Simulation summary

At the PBEsol level, ordered Ba0.5Sr0.5Bi3 (P4/mmm, #123) (-3% uniaxial strain along [100], other dimensions held) (remark: doubtful) shows a DOS within ~0.2 eV of EF of 0.523 states/eV per atom and a ΔE vs. the undeformed cell of 5.517 meV/atom. According to PBE, Pb2HfNbO6 (P4/mmm) (+2.25% biaxial strain in the (100) plane, other dimensions held) (remark: doubtful) has a DOS within ~0.2 eV of EF of 0.373 states/eV per atom.